Calculated properties

* ZrRh₃/AlN(0001̄) contact: DFT (r2SCAN) interfacial energy 1.94 J m-2
* YAg(110) deposited on TiO₂(101) (I4₁/amd): r2SCAN+rVV10 (remark: this method failed a lab check: work of separation) W_sep 2.47 J m-2
* P-6m2 WC(11-20) on R-3c Al2O3(01-12): r2SCAN+rVV10 with HSE06 band edges (remark: this method failed a lab check: a barrier's change between two metals on one substrate) Schottky barrier height for electrons 4.08 eV, Schottky barrier height for holes 4.11 eV
* Pm-3m NiAl(110) on Fm-3m MgO(100): r2SCAN+rVV10 minimum atom–atom distance between film and substrate 1.95 Å, interface dipole barrier 1.93 eV
* amorphous SiO2/largely crystalline HfO2 with an oxide layer of 75% Mg and 25% Sc: DFT (r2SCAN) (remark: a learned potential made the glass) Vth shift -0.385 V, Δt (thickness added to the stack) 1.621 Å, energy per cation relative to the crystalline oxide 0.106 eV
* In(101)–orthorhombic perovskite-structured CaTiO₃(001) interface: r2SCAN+rVV10 interfacial spacing d 2.43 Å
* Y₃TaO₇(100) with an AlNbO₄(110) overlayer: r2SCAN+rVV10 with HSE06 band edges valence band offset ΔEv (positive if lower in Y₃TaO₇) -1.37 eV, conduction band offset ΔEc (positive if lower in Y₃TaO₇) -1.32 eV
* Fm-3m BaF2(111) on Fm-3m PrN(100): r2SCAN+rVV10 W_sep 0.66 J m-2, minimum atom–atom distance between film and substrate 2.53 Å, interface dipole barrier -0.52 eV
* Ru/InAs(110) contact: DFT (r2SCAN) interfacial energy 1.20 J m-2
* crystalline NbTiN2 on amorphous HfSiO4 with 7 O/nm² between them: DFT (r2SCAN) (remark: a learned potential made the glass) metal work function after separation from the dielectric 5.759 eV
* RbNdSe₂(101̄4) with a ScAuSn(110) overlayer: r2SCAN+rVV10 with HSE06 band edges (remark: 4f levels left out) valence band offset ΔEv (positive if lower in RbNdSe₂) 2.16 eV, conduction band offset ΔEc (positive if lower in RbNdSe₂) -0.19 eV
* MoSeTe/MoₓW₁₋ₓS₂ (x = 0.75) vdW heterojunction: HSE06 with r2SCAN's spin-orbit shift calculated band gap Eg of Mo₀.₇₅W₀.₂₅S₂ 2.064 eV, calculated band gap Eg of MoSeTe 1.592 eV
* P-4m2 Si3Ge(112) [diamond structure (110)] on F-43m LiZnP(110): r2SCAN+rVV10 W_sep 1.99 J m-2, minimum atom–atom distance between film and substrate 2.32 Å, interface dipole barrier 1.26 eV
* LaGaₓSc₁₋ₓO₃ (x = 0.25)/BaₓCa₁₋ₓSnO₃ (x = 0.5) interface, strained to GdScO₃ (001): a dielectric-dependent hybrid+SOC valence band offset ΔEv (positive if lower in Ba₀.₅Ca₀.₅SnO₃) 0.792 eV, calculated band gap Eg of LaGa₀.₂₅Sc₀.₇₅O₃ 6.408 eV, calculated band gap Eg of Ba₀.₅Ca₀.₅SnO₃ 4.330 eV
* interface between a-Mg₀.₈Si₀.₂O₁.₂ and GaN: DFT (r2SCAN) (remark: a learned potential made the glass) density of the insulating layer 2.799 g cm⁻³, high-frequency dielectric constant of the insulator 2.654
* Ta₃S₂(010) on top of Mg₂NF(101): r2SCAN+rVV10 with HSE06 band edges (remark: this method failed a lab check: a barrier's change between two metals on one substrate) Schottky barrier height for electrons 2.98 eV, Schottky barrier height for holes 0.69 eV
* P6/mmm AlB2(0001) on I4/mmm MoSi2(110): r2SCAN+rVV10 W_sep 3.13 J m-2, minimum atom–atom distance between film and substrate 2.14 Å, CPD 1.87 eV
* interface between a-Ga₀.₅Hf₀.₅O₁.₅N₀.₁₇ and GaN: DFT (r2SCAN) (remark: a learned potential made the glass) density of the insulating layer 7.235 g cm⁻³, high-frequency dielectric constant of the insulator 3.989
* TaV₂/β-Ga₂O₃(2̄01) contact: DFT (r2SCAN) interfacial energy -2.00 J m-2
* interface between a-Si₀.₈Zr₀.₂O₂ and 1L-MoS₂: dielectric-dependent PBE0 (remark: a learned potential made the glass; this method failed its lab check) calculated dielectric film band gap (Eg) 8.981 eV
* TaNi₃/F-terminated diamond(111) contact: r2SCAN with HSE06 band edges (remark: this method failed its lab check) Schottky barrier height for electrons 1.12 eV, Schottky barrier height for holes 4.18 eV
* Bi₄Ge₃O₁₂(100) deposited on Li₂ZrF₆(101̄0): r2SCAN+rVV10 W_sep 0.43 J m-2, minimum atom–atom distance between film and substrate 1.85 Å, interface dipole barrier 0.00 eV
* C2/m TaTe2(20-1) on Pmn21 Cu2ZnSiS4(010): r2SCAN+rVV10 (remark: this method failed a lab check: work of separation) W_sep 0.33 J m-2
* LaRh(010) deposited on NaH(100): r2SCAN+rVV10 (remark: this method failed a lab check: work of separation) W_sep 0.38 J m-2